First-principles data

hexagonal lanthanum oxide, substitutional Rh on the La site by r2SCAN (remark: this charge state isn't settled) => QTAIM charge of the Rh atom with the defect in the +5 charge state 1.95 e
ceria (CeO2) (Fm-3m), Rh on Ce's site by r2SCAN => QTAIM charge of the Rh atom with the defect in the +5 charge state 1.88 e, QTAIM charge of the Rh atom with the defect in the +4 charge state 1.71 e, QTAIM charge of the Rh atom with the defect in the +1 charge state 1.74 e, QTAIM charge of the Rh atom with the defect in the 0 charge state 1.64 e, QTAIM charge of the Rh atom with the defect in the -1 charge state 1.41 e, QTAIM charge of the Rh atom with the defect in the -3 charge state 0.80 e
cubic boron nitride, substitutional Rh on the B site by r2SCAN (remark: this charge state isn't settled) => QTAIM charge of the Rh atom with the defect in the 0 charge state 0.92 e